crystal  case  theory  remark  log₁₀ of the reaction probability per gas-surface collision at 300 °C, without blocking by the layer
MoO<sub>2</sub>Br<sub>2</sub>(ads) → MoO<sub>2</sub>Br(ads) + Br(ads) on Mo(110) at a Br precoverage of 3.6 nm⁻²  slab cell with a surface area of 1.12 nm²  harmonic transition-state theory on rev-vdW-DF2  this method missed its lab check on clean surfaces' barriers; the saddle has no imaginary mode on a rigid slab; the layer rearranges into a higher form than its reference, and a lower one may exist; may be too fast, as any rise to the separated fragments isn't counted  0.0
the reaction Ru(cymene)(chd)* → Ru(cyclo[C(CH(CH3)2)CHCHC(CH2)CHCH])(chd)* + H* on Ru(0001) precovered with 5.7 NH per nm²  1.59 nm² cell, chd: 1,3-cyclohexadiene, cymene: p-cymene  harmonic transition-state theory on optB88-vdW//rev-vdW-DF2  the same calculation in rev-vdW-DF2 missed its lab check on clean surfaces' barriers; any barrier to entering the layer is left out; may be too fast, as any rise to the separated fragments isn't counted  -1.2